{"formula": "GdPd3As2", "sg": "C2/m, #12", "xc": "PBE+U", "calculated Eg sampled on the k-grid (possibly larger than the full-zone gap, set to 0 when less than 0.1 eV) [eV]": 0.00}
{"formula": "Sc3Ni6Bi2Sb3", "sg": "Pmmn, #59", "xc": "PBE", "calculated Eg sampled on the k-grid (possibly larger than the full-zone gap, set to 0 when less than 0.1 eV) [eV]": 0.00}
{"formula": "Li2MnGaF7", "sg": "Imma, #74", "xc": "r2SCAN", "calculated Eg sampled on the k-grid (possibly larger than the full-zone gap, set to 0 when less than 0.1 eV) [eV]": 2.79}
{"formula": "Mn3FeC3", "sg": "Cmcm, #63", "xc": "PBE", "calculated Eg sampled on the k-grid (possibly larger than the full-zone gap, set to 0 when less than 0.1 eV) [eV]": 0.00}
{"formula": "ScVBi2O6", "sg": "C2/c, #15", "xc": "r2SCAN", "calculated Eg sampled on the k-grid (possibly larger than the full-zone gap, set to 0 when less than 0.1 eV) [eV]": 0.56}
{"formula": "Rb3MnGe2O7", "sg": "C2/c, #15", "xc": "r2SCAN", "calculated Eg sampled on the k-grid (possibly larger than the full-zone gap, set to 0 when less than 0.1 eV) [eV]": 1.17}
{"formula": "Lu2CoGa3", "sg": "P6_3/mmc, #194", "xc": "PBE", "calculated Eg sampled on the k-grid (possibly larger than the full-zone gap, set to 0 when less than 0.1 eV) [eV]": 0.00}
{"formula": "beta-Mn2V2O7", "sg": "C2/m", "xc": "PBE+U", "calculated Eg sampled on the k-grid (possibly larger than the full-zone gap, set to 0 when less than 0.1 eV) [eV]": 1.26}
{"formula": "Fe20In3C6", "sg": "Fm-3m, #225", "xc": "PBE", "calculated Eg sampled on the k-grid (possibly larger than the full-zone gap, set to 0 when less than 0.1 eV) [eV]": 0.00}
{"formula": "AgCuCrF6", "sg": "P4_2nm, #102", "xc": "r2SCAN", "calculated Eg sampled on the k-grid (possibly larger than the full-zone gap, set to 0 when less than 0.1 eV) [eV]": 0.11}
{"formula": "DyGdNi2B8", "sg": "I4/mmm, #139", "xc": "PBE+U", "remark": "4f levels left out", "calculated Eg sampled on the k-grid (possibly larger than the full-zone gap, set to 0 when less than 0.1 eV) [eV]": 0.00}
{"formula": "Cu2FeF6", "sg": "P42/mnm", "xc": "PBE+U", "calculated Eg sampled on the k-grid (possibly larger than the full-zone gap, set to 0 when less than 0.1 eV) [eV]": 0.00}